Simulation summary

Calculations on an ordered monolayer of the phosphonic acid C7H9O3P (R-PO(OH)2 → RPO3H* + ½ H2, R = benzyl) on Pt(111) (clean surface) with optB88-vdW on rev-vdW-DF2 geometries (remark: this kind of calculation missed its lab check; at one density or more, includes a rearrangement of the surface) yield a packing density with the lowest energy per molecule (out of 3.75, 4.28 and 5) of 3.75 molecules/nm².
Calculations on randomly placed Ru atoms on Al sites in Ru2Al3 (I4/mmm) (3.0 per 100 lattice sites, or 5% of the Al sites, begun with parallel moments) with r2SCAN on PBEsol geometries (remark: some moments ended antiparallel, which may not be the lowest order; this functional tends to overestimate metals' moments; relaxed without spin) yield a mean size of an atom's magnetic moment of 0.04 μB and a largest size of an atom's magnetic moment of 1.57 μB.
With r²SCAN, we obtain for an O atom (bonded to 2 In, 1 Ga and 1 Zn; 3.22 Å from the defect) at an O vacancy (charge 0; the missing O was bonded to 3 In; nearest metals In at 1.9 Å, In at 1.9 Å, In at 2.3 Å, Zn at 3.5 Å and Zn at 3.5 Å) in amorphous In-Ga-Zn-O (In:Ga:Zn = 3:1:2) (remark: such values missed their lab check; a learned potential made the glass; the sign means little, as η is near 1) a quadrupole coupling C_Q of ¹⁷O of 1.89 MHz and a field-gradient asymmetry η of 0.90.
Calculations on the band of the Ge-B stretch of BH2 bonded to two Ge (the higher in wavenumber of 2 such; one mode per cell) at the reacting site after the step BH3(g) → BH2* + H* (at the two atoms of one dimer (bare Ge and bare Ge)) on clean 2×1-reconstructed Si(001) surface (cell area 2.4 nm²) with rev-vdW-DF2 (remark: the product may have lower forms) yield a harmonic wavenumber of 573 cm-1.
Calculations on Rh(CH2CHCH2)3 adsorbed on Rh(211) precovered with 2.2 CH2CHCH2 per nm² (1.78 nm² cell) with optB88-vdW//rev-vdW-DF2 (remark: the same calculation in rev-vdW-DF2 missed its lab check on clean surfaces; an adsorbed state may be short-lived; it may split as it lands) yield a change in adsorption energy from the clean surface (positive if weaker) of 2.13 eV.
Calculations on a single adatom of Cu at a step of type A (square microfacet) on Zr(0001) with transition-state theory on RPBE with PBEsol's prefactor (remark: the same calculation in r2SCAN+rVV10 missed its lab check on barriers; the slab's magnetism may be an artefact) yield a rate per path of hopping along the step's foot (25 °C) of 2.8e+06 s⁻¹, a rate per path of hopping along the step's foot (100 °C) of 4.5e+07 s⁻¹, a rate per path of hopping along the step's foot (250 °C) of 1.1e+09 s⁻¹ and a rate per path of hopping along the step's foot (400 °C) of 6.5e+09 s⁻¹.
With LAK on r2SCAN geometries, we obtain for As-site-doped GaAs (F-43m) with 6.9×10²⁰ P atoms per cm³ (3.12% of that sublattice) (neutral dopants in a periodic supercell, undoped r2SCAN lattice parameters, without SOC) (remark: the same calculation in HSE06 missed its lab check) a calculated change in the band gap on doping (between the host-like band edges) of 0.010 eV.
Calculations on a Zn atom (bonded to 3 O; to 4 O without the defect; 2.01 Å from the defect) at an O vacancy holding one H (charge -1; as H on metal; the missing O was bonded to 1 Ga and 3 Zn; nearest metals Zn at 1.5 Å, Ga at 1.7 Å, Zn at 2.0 Å, Zn at 2.3 Å and Ga at 3.4 Å) in amorphous In-Ga-Zn-O (In:Ga:Zn = 1:3:6) with HSE06 on r2SCAN geometries (remark: such values missed their lab check; a learned potential made the glass; metals trap two of the electrons, and in HSE06 such forms are almost never as stable as charge +1) yield a quadrupole coupling C_Q of ⁶⁷Zn of -17.4 MHz.